First-principles data

[rev-vdW-DF2] the reaction CF3C(O)2CHC(CF3)O* → CHC(CF3)O* + CF3C(O)O* on Ir(211) (remark: this method missed its lab check): forward activation barrier from the adsorbed reactant = 0.42 eV
[RPBE//rev-vdW-DF2] the reaction cyclo[C(CC)CHCH(O)CHCH]* → CHCHCH(O)CHCCC* on Ru(10-11): forward activation barrier from the adsorbed reactant = 1.13 eV